DFT-HSE06 run on BaHf(BO3)2 (No. 148), temperature: 300 finished: HSE06 BTE lattice thermal conductivity κ_L in the best-conducting direction at 300 K = 3.18 W m-1 K-1, orientation-averaged phonon thermal conductivity at 300 K excluding phonon-isotope scattering (BTE with the HSE06 hybrid functional) = 2.68 W m-1 K-1, τ_4ph⁻¹/τ_tot⁻¹ for heat-carrying phonons at T = 300 K (HSE06, Boltzmann equation) = 26.4 %, MFP below which phonons contribute 50% of κ_lat at 300 K (HSE06, BTE) = 9.0 nm, HSE06 lattice thermal conductivity in the a direction at 300 K from the phonon BTE = 3.18 W m-1 K-1, lattice thermal conductivity κ_b at 300 K from HSE06 BTE calculations = 3.18 W m-1 K-1
DFT-HSE06 run on Bi5V3O15 (P1), temperature: 300 finished: HSE06 BTE lattice thermal conductivity κ_L in the best-conducting direction at 300 K = 1.42 W m-1 K-1, orientation-averaged phonon thermal conductivity at 300 K excluding phonon-isotope scattering (BTE with the HSE06 hybrid functional) = 1.06 W m-1 K-1, τ_4ph⁻¹/τ_tot⁻¹ for heat-carrying phonons at T = 300 K (HSE06, Boltzmann equation) = 15.9 %, MFP below which phonons contribute 50% of κ_lat at 300 K (HSE06, BTE) = 11.2 nm, HSE06 lattice thermal conductivity in the a direction at 300 K from the phonon BTE = 1.07 W m-1 K-1, lattice thermal conductivity κ_b at 300 K from HSE06 BTE calculations = 1.27 W m-1 K-1
DFT-HSE06 run on Mg8Ni3Mn2O13 (No. 1), temperature: 300 (remark: without scattering by spins) finished: HSE06 BTE lattice thermal conductivity κ_L in the best-conducting direction at 300 K = 12.16 W m-1 K-1, orientation-averaged phonon thermal conductivity at 300 K excluding phonon-isotope scattering (BTE with the HSE06 hybrid functional) = 11.83 W m-1 K-1, HSE06 lattice thermal conductivity in the a direction at 300 K from the phonon BTE = 12.10 W m-1 K-1, lattice thermal conductivity κ_b at 300 K from HSE06 BTE calculations = 11.29 W m-1 K-1, component of the lattice thermal conductivity tensor along c at 300 K (DFT-HSE06, BTE) = 11.48 W m-1 K-1
DFT-HSE06 run on ScAlF6 (P312), temperature: 300 finished: HSE06 BTE lattice thermal conductivity κ_L in the best-conducting direction at 300 K = 15.67 W m-1 K-1, orientation-averaged phonon thermal conductivity at 300 K excluding phonon-isotope scattering (BTE with the HSE06 hybrid functional) = 10.90 W m-1 K-1, τ_4ph⁻¹/τ_tot⁻¹ for heat-carrying phonons at T = 300 K (HSE06, Boltzmann equation) = 8.4 %, MFP below which phonons contribute 50% of κ_lat at 300 K (HSE06, BTE) = 34.8 nm, HSE06 lattice thermal conductivity in the a direction at 300 K from the phonon BTE = 8.52 W m-1 K-1, lattice thermal conductivity κ_b at 300 K from HSE06 BTE calculations = 8.52 W m-1 K-1
DFT-HSE06 run on AgMn4O8 (No. 8), temperature: 300 (remark: without scattering by spins, k-mesh untested) finished: HSE06 BTE lattice thermal conductivity κ_L in the best-conducting direction at 300 K = 31.14 W m-1 K-1, orientation-averaged phonon thermal conductivity at 300 K excluding phonon-isotope scattering (BTE with the HSE06 hybrid functional) = 14.15 W m-1 K-1, HSE06 lattice thermal conductivity in the a direction at 300 K from the phonon BTE = 4.82 W m-1 K-1, lattice thermal conductivity κ_b at 300 K from HSE06 BTE calculations = 31.14 W m-1 K-1, component of the lattice thermal conductivity tensor along c at 300 K (DFT-HSE06, BTE) = 5.94 W m-1 K-1
DFT-HSE06 run on GeSi2N2 (No. 36), temperature: 300 finished: HSE06 BTE lattice thermal conductivity κ_L in the best-conducting direction at 300 K = 63.28 W m-1 K-1, orientation-averaged phonon thermal conductivity at 300 K excluding phonon-isotope scattering (BTE with the HSE06 hybrid functional) = 53.68 W m-1 K-1, τ_4ph⁻¹/τ_tot⁻¹ for heat-carrying phonons at T = 300 K (HSE06, Boltzmann equation) = 4.0 %, MFP below which phonons contribute 50% of κ_lat at 300 K (HSE06, BTE) = 227.9 nm, HSE06 lattice thermal conductivity in the a direction at 300 K from the phonon BTE = 38.33 W m-1 K-1, lattice thermal conductivity κ_b at 300 K from HSE06 BTE calculations = 46.29 W m-1 K-1
DFT-HSE06 run on GaAl3N4 (P3m1) finished: HSE06 BTE lattice thermal conductivity κ_L in the best-conducting direction at 300 K = 196.38 W m-1 K-1
DFT-HSE06 run on CsNiO2 (No. 12), temperature: 300 (remark: without scattering by spins) finished: HSE06 BTE lattice thermal conductivity κ_L in the best-conducting direction at 300 K = 9.45 W m-1 K-1, orientation-averaged phonon thermal conductivity at 300 K excluding phonon-isotope scattering (BTE with the HSE06 hybrid functional) = 3.79 W m-1 K-1, HSE06 lattice thermal conductivity in the a direction at 300 K from the phonon BTE = 0.82 W m-1 K-1, lattice thermal conductivity κ_b at 300 K from HSE06 BTE calculations = 0.70 W m-1 K-1, component of the lattice thermal conductivity tensor along c at 300 K (DFT-HSE06, BTE) = 9.45 W m-1 K-1